- hydroxylated α-cristobalite SiO<sub>2</sub>(101) (single silanols, 4.9 OH/nm²), reaction O-H* + SiH2(NEt2)2 → O-SiH(NEt2)2* + H2 (first ligand exchange), in-plane supercell area of 1.63 nm²: r2SCAN+rVV10 (remark: charges from the smooth valence density) Bader charge of the reacting O atom at the transition state -1.55 e, Bader charge of the reacting Si atom at the transition state 2.96 e